formula & functional & remark & result \\
\hline
LaCd (110) contact to LaAsTe (001) & r2SCAN+rVV10 with HSE06 band edges & this method failed a lab check: a barrier's change between two metals on one substrate & barrier height Φ_Bn -0.101 eV; barrier height Φ_Bp 0.556 eV \\
aluminum (100) contact to BaMg2P2 (10-11), lattice match 3 & r2SCAN+rVV10 with HSE06 band edges & this method failed a lab check: a barrier's change between two metals on one substrate & barrier height Φ_Bn 0.436 eV; barrier height Φ_Bp 1.32 eV \\
titanium disilicide (021) (Cmcm) contact to KDyS2 (10-14), lattice match 2 & r2SCAN+rVV10 with HSE06 band edges & this method failed a lab check: a barrier's change between two metals on one substrate; 4f levels left out & barrier height Φ_Bn 1.07 eV; barrier height Φ_Bp 2.09 eV \\
CoSn (0001) contact to rhombohedral lanthanum aluminate (0001) & r2SCAN+rVV10 with HSE06 band edges & this method failed a lab check: a barrier's change between two metals on one substrate & barrier height Φ_Bn 1.13 eV; barrier height Φ_Bp 4.11 eV \\
lanthanum monosilicide/InGaAs2 (110) Schottky contact & r2SCAN with HSE06 band edges & this method failed a lab check: a barrier's change between two contacts on one III–V crystal; this method failed a lab check: a barrier's change between two nitrides or other such compounds on Si or Ge & barrier height Φ_Bn -0.0677 eV; barrier height Φ_Bp 0.587 eV \\
silver subfluoride (10-10) contact to Ca4P2O (001) & r2SCAN+rVV10 with HSE06 band edges & this method failed a lab check: a barrier's change between two metals on one substrate & barrier height Φ_Bn 1.99 eV; barrier height Φ_Bp 0.0420 eV \\
palladium (111) on top of hafnium oxide (111) (baddeleyite structure) & r2SCAN+rVV10 with HSE06 band edges & - & barrier height Φ_Bn 2.47 eV \\
MgAg (100) contact to Ag2SiS3 (001) & r2SCAN+rVV10 with HSE06 band edges & this method failed a lab check: a barrier's change between two metals on one substrate & barrier height Φ_Bn 0.970 eV; barrier height Φ_Bp 1.54 eV \\
LaGa2 (10-12) contact to thorium dioxide (110), lattice match 2 & r2SCAN+rVV10 with HSE06 band edges & this method failed a lab check: a barrier's change between two metals on one substrate & barrier height Φ_Bn 1.65 eV; barrier height Φ_Bp 4.38 eV \\
Mn2Au (001) contact to barium hydride bromide (001) & r2SCAN+rVV10 with HSE06 band edges & this method failed a lab check: a barrier's change between two metals on one substrate & barrier height Φ_Bn 1.83 eV; barrier height Φ_Bp 2.25 eV \\
gallium telluride monolayer/PdBi2 interface & r2SCAN+rVV10 with HSE06 band edges & this method failed a lab check: a barrier's change between two contacts, against spectra & barrier height Φ_Bn 0.368 eV; barrier height Φ_Bp 1.75 eV \\
Ni(001) on BeO(11−20) (wurtzite structure) & r2SCAN+rVV10 with HSE06 band edges & - & barrier height Φ_Bn 5.09 eV \\
silver (110) contact to barium zinc fluoride (010) & r2SCAN+rVV10 with HSE06 band edges & this method failed a lab check: a barrier's change between two metals on one substrate & barrier height Φ_Bn 1.43 eV; barrier height Φ_Bp 5.74 eV \\
C2/m TaAs2(20-1) on I4/mmm Ba2ZrS4(001) & r2SCAN+rVV10 with HSE06 band edges & this method failed a lab check: a barrier's change between two metals on one substrate & barrier height Φ_Bn -0.0596 eV; barrier height Φ_Bp 1.42 eV \\
I4/mmm Gd2BiO2(001) on F-43m Li2AgSb(110) & r2SCAN+rVV10 with HSE06 band edges & this method failed a lab check: a barrier's change between two metals on one substrate; 4f levels left out & barrier height Φ_Bn 0.942 eV; barrier height Φ_Bp -0.276 eV \\
platinum manganese (110) contact to molybdenum trioxide (100) & r2SCAN+rVV10 with HSE06 band edges & this method failed a lab check: a barrier's change between two metals on one substrate & barrier height Φ_Bn 0.278 eV; barrier height Φ_Bp 2.92 eV \\
I4/mmm TiAl3(101) on P212121 ZnO2H2(001) & r2SCAN+rVV10 with HSE06 band edges & this method failed a lab check: a barrier's change between two metals on one substrate & barrier height Φ_Bn 0.942 eV; barrier height Φ_Bp 3.98 eV \\
Fm-3m Cu(110) on Cm AlGa3N4(010) [wurtzite (11-20)] & r2SCAN+rVV10 with HSE06 band edges & this method failed a lab check: a barrier's change between two metals on one substrate & barrier height Φ_Bn 1.51 eV; barrier height Φ_Bp 2.23 eV \\
molybdenum diphosphide (010) contact to zinc orthostannate (011) [spinel (111)] & r2SCAN+rVV10 with HSE06 band edges & this method failed a lab check: a barrier's change between two metals on one substrate & barrier height Φ_Bn 0.0984 eV; barrier height Φ_Bp 2.72 eV \\
Mo3Al2C (100) contact to lutetium tantalate (11-1) & r2SCAN+rVV10 with HSE06 band edges & this method failed a lab check: a barrier's change between two metals on one substrate & barrier height Φ_Bn 1.28 eV; barrier height Φ_Bp 4.43 eV \\
niobium (110) contact to MgMoN2 (10-10) & r2SCAN+rVV10 with HSE06 band edges & this method failed a lab check: a barrier's change between two metals on one substrate & barrier height Φ_Bn 1.30 eV; barrier height Φ_Bp -0.0227 eV \\
copper (111) on top of magnesium carbonate (10−14) (calcite type) & r2SCAN+rVV10 with HSE06 band edges & - & barrier height Φ_Bn 2.68 eV \\
hafnium tritelluride (101) contact to indium arsenide (110), lattice match 2 & r2SCAN+rVV10 with HSE06 band edges & this method failed a lab check: a barrier's change between two metals on one substrate & barrier height Φ_Bn -0.0430 eV; barrier height Φ_Bp 0.334 eV \\
nickel germanide (001) contact to copper indium telluride (110) & r2SCAN+rVV10 with HSE06 band edges & this method failed a lab check: a barrier's change between two metals on one substrate & barrier height Φ_Bn 0.351 eV; barrier height Φ_Bp 0.480 eV \\
ScPt (111) contact to hexagonal molybdenum ditelluride (0001) & r2SCAN+rVV10 with HSE06 band edges & this method failed a lab check: a barrier's change between two metals on one substrate & barrier height Φ_Bn 0.391 eV; barrier height Φ_Bp 0.818 eV \\
Al0.5P0.5O1.45N0.36–gallium nitride interface & r2SCAN with hybrid band edges & a learned potential made the glass; this method failed a lab check: barrier for electrons & conduction band offset (Al0.5P0.5O1.45N0.36 minus GaN) 3.42 eV \\
Im-3m Nb(110) on R-3m NaLuS2(10-14) & r2SCAN+rVV10 with HSE06 band edges & this method failed a lab check: a barrier's change between two metals on one substrate & barrier height Φ_Bn 0.424 eV; barrier height Φ_Bp 2.82 eV \\
dihafnium sulfide (0001) contact to hexagonal copper aluminum oxide (10-10) & r2SCAN+rVV10 with HSE06 band edges & this method failed a lab check: a barrier's change between two metals on one substrate & barrier height Φ_Bn 1.22 eV; barrier height Φ_Bp 2.28 eV \\
tungsten (110) on top of sodium fluoride (110) (rock salt type) & r2SCAN+rVV10 with HSE06 band edges & - & barrier height Φ_Bn 2.70 eV \\
Cr(110) on CaSnO3(001) (orthorhombic perovskite structure) & r2SCAN+rVV10 with HSE06 band edges & - & barrier height Φ_Bn 0.0964 eV \\
I41md NbP(001) on R-3m CaGa2As2(11-20) & r2SCAN+rVV10 with HSE06 band edges & this method failed a lab check: a barrier's change between two metals on one substrate & barrier height Φ_Bn 0.752 eV; barrier height Φ_Bp -0.349 eV \\
sodium (100) contact to barium nickelate (11-20) & r2SCAN+rVV10 with HSE06 band edges & this method failed a lab check: a barrier's change between two metals on one substrate & barrier height Φ_Bn 0.420 eV; barrier height Φ_Bp 2.78 eV \\